Calculated properties

* YFeCoB2 (I-4m2): GGA-PBEsol D(E) averaged from about 0.4 eV below to about 0.4 eV above EF 0.510 states/eV per atom, energy of mixing ΔE_mix (reference states: YCo2B2 and YFe2B2, both in space group I4/mmm) -14.08 meV per atom
* NbMoSe4 (Cm), neutral Nb-on-Mo antisite, 36-atom cell: GGA-PBE (remark: doubtful) D(E) averaged from about 0.4 eV below to about 0.4 eV above EF 0.493 states/eV per atom
* ZrTi2N3 (P-3m1, no. 164), neutral vacant Ti site, 24-atom simulation cell: GGA-PBEsol D(E) averaged from about 0.4 eV below to about 0.4 eV above EF 0.337 states/eV per atom
* Si7Ge (R3, no. 146), P-for-Ge substitution, site fraction 1/4: LDA D(E) averaged from about 0.4 eV below to about 0.4 eV above EF 0.178 states/eV per atom